Simulation summary

crystal & space group & case & method & elastic strain energy [meV/atom] & mean in-plane normal stress in the tension-positive convention [GPa] \\
\hline
Al10Cu2Co2Ir & P4mm & +3% biaxial strain in the (001) plane & PET-OMAD-S (machine-learned potential) & 16.43 & 5.485 \\